Computed values

[SevenNet-0 (machine-learned potential)] Zn3Se2Te [P3m1]: elastic modulus C44 = 14.28 GPa, isotropic Poisson ratio (VRH) = 0.350, longitudinal acoustic velocity (polycrystalline average) = 3.749 km/s, transverse acoustic velocity v_T in polycrystalline form = 1.801 km/s, Debye temperature Θ_D from the average sound velocity = 204.7 K
[MACE-MPA-0+D3(BJ) (machine-learned potential)] LuAl2CNO [R-3m]: elastic modulus C44 = 121.7 GPa, isotropic Poisson ratio (VRH) = 0.237, longitudinal acoustic velocity (polycrystalline average) = 7.372 km/s, transverse acoustic velocity v_T in polycrystalline form = 4.330 km/s, Debye temperature Θ_D from the average sound velocity = 630.5 K
[PET-OMat-S (machine-learned potential)] Ti3Ni4 [I4/mmm]: elastic modulus C44 = 66.49 GPa, isotropic Poisson ratio (VRH) = 0.338
[PET-OMAD-S (machine-learned potential)] Zr4GaSi [I422]: elastic modulus C44 = 81.53 GPa, isotropic Poisson ratio (VRH) = 0.255, longitudinal acoustic velocity (polycrystalline average) = 5.364 km/s, transverse acoustic velocity v_T in polycrystalline form = 3.078 km/s, Debye temperature Θ_D from the average sound velocity = 379.7 K
[MACE-MPA-0 (machine-learned potential)] WPd8 [I4/mmm]: elastic modulus C44 = 94.48 GPa, isotropic Poisson ratio (VRH) = 0.332, longitudinal acoustic velocity (polycrystalline average) = 4.676 km/s, transverse acoustic velocity v_T in polycrystalline form = 2.344 km/s, Debye temperature Θ_D from the average sound velocity = 314.8 K
[PET-OMat-S (machine-learned potential)] Hf3TaC2N2 [R-3m]: elastic modulus C44 = 182.9 GPa, isotropic Poisson ratio (VRH) = 0.245, longitudinal acoustic velocity (polycrystalline average) = 5.924 km/s, transverse acoustic velocity v_T in polycrystalline form = 3.441 km/s, Debye temperature Θ_D from the average sound velocity = 499.8 K
[HSE06 hybrid DFT] Cs3MnCl5 [I4/mcm]: elastic modulus C44 = 8.52 GPa, maximum atom-resolved spin moment = 4.468 μB, isotropic Poisson ratio (VRH) = 0.268, longitudinal acoustic velocity (polycrystalline average) = 2.474 km/s, transverse acoustic velocity v_T in polycrystalline form = 1.394 km/s, Debye temperature Θ_D from the average sound velocity = 138.8 K
[PET-OMAD-S (machine-learned potential)] Cd4MgSTe4 [R3m]: elastic modulus C44 = 10.83 GPa, isotropic Poisson ratio (VRH) = 0.359, longitudinal acoustic velocity (polycrystalline average) = 3.326 km/s, transverse acoustic velocity v_T in polycrystalline form = 1.561 km/s, Debye temperature Θ_D from the average sound velocity = 164.7 K